First-principles data

PBEsol+DMFT gives Pd2HfO6 (space group P-31m) a theoretical energy band gap of 2.41 eV.

DFT (LDA) predicts that AgMg2F5 (space group Cmcm) (+1% isotropic strain within the (001) plane) has a theoretical energy band gap of 1.86 eV.

HISS predicts that Ni2Co3Ru (space group Amm2) has a theoretical energy band gap of 0.00 eV.

mBEEF predicts that lonsdaleite (C) (space group P63/mmc) has a theoretical energy band gap of 3.81 eV. In experiments on C (diamond, Fd-3m), the band gap is 5.6 eV (300 K).